DFT results

r2SCAN run on orthorhombic triiron boride(121) slab in Pnma finished: work function = 4.53 eV
r2SCAN run on SnNi4Sc(100) slab in F-43m, spin polarisation off finished: work function = 3.68 eV
r2SCAN run on Ac3GeS2(131) slab in C2/c finished: work function = 2.44 eV
r²SCAN+rVV10 run on TaHf2RbN4(0001) slab in P-6m2 finished: work function = 2.36 eV
r2SCAN run on Os2ThP2(100) slab in P4/nmm finished: work function = 4.06 eV
r2SCAN run on Al4Mn4Ge(001) slab in P4/nmm finished: work function = 4.73 eV
r²SCAN+rVV10 run on BiSn2Ba(10-14) slab in R-3m finished: work function = 3.85 eV
PBEsol run on Zr2N in I41/amd, (101) surface finished: work function = 2.93 eV
r2SCAN run on L12 Ru3Nb(221) slab finished: work function = 4.35 eV
r2SCAN run on V2Zr3Si3C(11-22) slab in P63/mcm finished: work function = 3.68 eV
r2SCAN run on Cu2AgO4(100) slab in C2/m finished: work function = 6.29 eV
r2SCAN run on MgIr2O6 in P42/mnm, (101) surface finished: work function = 5.46 eV